At the rev-vdW-DF2 on r²SCAN+rVV10 geometries level, the reaction W-O + HF → W-F + H-O of one molecule with one W-O bond in amorphous WO3 (at one 1.69 Å bond picked as typical, with the attacked W bonded to 6 O, and the leaving O to 1 W) (remark: barely checked against measurements; a learned potential made the glass; its cells are open ones, with large voids; probably about 0.2 eV too low, to judge by coupled cluster on molecules; the search is unsure in glasses with a metal; the attacked bond doesn't fully break) shows a barrier height ΔE‡ relative to the infinitely separated molecule and glass of 0.66 eV and a transition-state energy above the molecule's lowest state beside the bond of 1.05 eV.
At the r²SCAN+rVV10 level, the etch step (*Ge)2GeI2 + I(g) → (*Ge)GeI3 + *Ge• (I• breaking the Ge-Ge back bond; once the site has reacted with 1 HI) on Ge(111) capped by a monolayer of H, one on each topmost Ge (1.25 nm² surface cell) (remark: this method missed its lab check on barriers; its electronic state is in doubt; semilocal DFT tends to lower or remove radicals' barriers; without the halogen atom's spin-orbit coupling) shows an energy of the transition state relative to the isolated reactants of -0.30 eV.
According to rev-vdW-DF2 on r²SCAN+rVV10 geometries, the reaction Si-O + HF → Si-F + H-O of one molecule with one Si-O bond in amorphous CaMgSi2O6 (lowest found in a search over such bonds) (remark: barely checked against measurements; a learned potential made the glass; probably about 0.2 eV too low, to judge by coupled cluster on molecules; the search is unsure in glasses with a metal; the molecule may have easier ways to react; the attacked bond doesn't fully break) has a barrier height ΔE‡ relative to the infinitely separated molecule and glass of -0.32 eV.
According to ωB97M-V//r²SCAN+rVV10, the etch step (*O)3Si(OH) + HF(g) + NH3(g) → (*O)2SiF(OH) + *OH + NH3(g) (HF breaking the Si-O back bond, with NH3 as the proton's relay) on hydroxylated α-cristobalite SiO2(101) with 4.9 single silanols per nm² (1.63 nm² surface cell) (remark: r2SCAN+rVV10 missed its lab check on barriers; a barrierless path may exist; a higher saddle may lie on the way; the saddle covers only a later part of the step) has an energy of the transition state relative to the isolated reactants of -0.56 eV.
At the rev-vdW-DF2 on r²SCAN+rVV10 geometries level, the reaction Si-N + HBr → Si-Br + H-N of one molecule with one Si-N bond in amorphous SiOCN (hydrogen content 11 at.%, cell composition Si40O40N18C10H14) (for a representative 1.74 Å Si–N bond, attacked Si coordinated by 3 O and 1 N, leaving N by 1 H and 2 Si at 107° and 139° to the bond) (remark: barely checked against measurements; the glass is a bond-switching model; probably about 0.2 eV too low, to judge by coupled cluster on molecules; the attacked bond doesn't fully break) shows a barrier height ΔE‡ relative to the infinitely separated molecule and glass of 1.77 eV and a transition-state energy above the molecule's lowest state beside the bond of 2.21 eV.
According to rev-vdW-DF2 on r²SCAN+rVV10 geometries, the reaction Ge-O + HCl → Ge-Cl + H-O of one molecule with one Ge-O bond in amorphous GeO2 (at one 1.74 Å bond picked as typical, with the attacked Ge bonded to 4 O, and the leaving O to 2 Ge at an angle of 126° to the bond) (remark: barely checked against measurements; a learned potential made the glass; probably about 0.2 eV too low, to judge by coupled cluster on molecules; the highest of 2 saddles; the attacked bond doesn't fully break) has a barrier height ΔE‡ relative to the infinitely separated molecule and glass of 0.70 eV and a transition-state energy above the molecule's lowest state beside the bond of 0.76 eV.
At the r²SCAN+rVV10 level, the reaction Si-C + HBr → Si-Br + H-C of one molecule with one Si-C bond in H-free amorphous silicon oxycarbide with 9 at.% C (Si42C10O64 model) (2-bond average, typical sites) (remark: barely checked against measurements; the glass is a bond-switching model; probably about 0.2 eV too low, to judge by coupled cluster on molecules; the molecule may have easier ways to react; the search may have missed a lower form; at some sites a higher saddle may lie on the way) shows a barrier height ΔE‡ relative to the infinitely separated molecule and glass of 2.74 eV and a transition-state energy above the molecule's lowest state beside the bond of 3.17 eV.
According to r²SCAN+rVV10, the etch step (*N)3SiF + HF(g) → (*N)2SiF2 + *NH (HF breaking the Si-N back bond, with a neighbouring group of the surface as the proton's relay) on a-Si3N4 surface at coverages of 4.3 nm⁻² for NH2 and 4.3 nm⁻² for NH (at the silicon atom that originally has one 1.61 Å Si-F bond and 1.74, 1.74 and 1.75 Å Si-N bonds, losing the 1.74 Å bond, 1.16 nm² per cell) (remark: this method missed its lab check on barriers; a higher saddle may lie on the way; its edge-sharing tetrahedra may be unusually reactive; one patch of a glass that a learned potential made; one site of one small amorphous model; the saddle covers only a later part of the step; the surface is metastable, as it has a lower form) has an E(TS) − E(separated reactants) of 1.03 eV.
According to PBE0-D3(BJ) on r²SCAN+rVV10 geometries, the reaction Si-H + HCl → Si-Cl + H2 of one molecule with one Si-H bond in silicon-rich hydrogenated amorphous silicon nitride (SiN:H) with 13% H (modelled as Si52N56H16) (at one 1.49 Å bond picked as typical, with the attacked Si bonded to 1 H, 1 N and 2 Si, and the leaving H to 1 Si) (remark: barely checked against measurements; the glass is a bond-switching model; probably about 0.2 eV too low, to judge by coupled cluster on molecules) has a barrier height ΔE‡ relative to the infinitely separated molecule and glass of 1.32 eV and a transition-state energy above the molecule's lowest state beside the bond of 1.50 eV.
According to rev-vdW-DF2 on r²SCAN+rVV10 geometries, the reaction Si-O + HBr → Si-Br + H-O of one molecule with one Si-O bond in a-HfSiO4 (at one 1.61 Å bond of the attacked SiO4 unit, selected for low transition-state energy, the leaving O bridging 1 Si and 1 Hf at an angle of 109°) (remark: barely checked against measurements; a learned potential made the glass; other bonds change too; probably about 0.2 eV too low, to judge by coupled cluster on molecules; the search is unsure in glasses with a metal; the attacked bond doesn't fully break; a higher saddle may lie on the way) has a barrier height ΔE‡ relative to the infinitely separated molecule and glass of 0.44 eV.
At the rev-vdW-DF2 on r²SCAN+rVV10 geometries level, the reaction Si-C + H2S → Si-SH + H-C of one molecule with one Si-C bond in hydrogenated amorphous SiC with 42 atomic percent hydrogen (simulated as Si40C44H60) (for a representative 1.86 Å bond between the Si under attack (bound to 1 H, 3 C) and the leaving-group C (bound to 4 Si, at 95°, 104° and 109° to the bond)) (remark: barely checked against measurements; the glass is a bond-switching model; probably about 0.2 eV too low, to judge by coupled cluster on molecules) shows a barrier height ΔE‡ relative to the infinitely separated molecule and glass of 3.16 eV and a transition-state energy above the molecule's lowest state beside the bond of 2.63 eV.
According to rev-vdW-DF2 on r²SCAN+rVV10 geometries, the reaction Al-O + H2 → Al-H + H-O of one molecule with one Al-O bond in a-Al2SiO5 (lowest identified by screening such bonds) (remark: barely checked against measurements; a learned potential made the glass; probably about 0.2 eV too low, to judge by coupled cluster on molecules; the search is unsure in glasses with a metal) has a barrier height ΔE‡ relative to the infinitely separated molecule and glass of 0.79 eV.